Calculated properties

Si-I, Li–Pt defect pair (Li_i–Pt_Si), charge -1, spin 1, about Cs symmetry, nucleus: Si with 1 Pt at 2.35 Å, 3 Si at 2.35 to 2.40 Å and 1 Li at 2.69 Å, 2.35 Å from the atom with the most spin, mean of 2 alike; HSE06 (remark: the ground state is unsure; sensitive to the k-mesh; rough, as it's sensitive to the k-mesh; the isotropic part lacks core polarization); ²⁹Si a_iso: -81.3 MHz; ²⁹Si dipolar hyperfine coupling T (A∥ = a_iso + 2T): -9.86 MHz
4H-SiC (P63mc), Si on C's site next to interstitial O, 4H polytype, charge +1, spin 1/2, on the quasi-cubic site of C, about C1 symmetry, nucleus: Si with 1 O at 1.63 Å and 3 Si at 2.12 to 2.28 Å, part of the defect and with the most spin; PBEsol on HSE06 geometries (remark: this charge is never the stable one; the isotropic part lacks core polarization); ²⁹Si a_iso: -49.5 MHz; ²⁹Si dipolar hyperfine coupling T (A∥ = a_iso + 2T): -48.0 MHz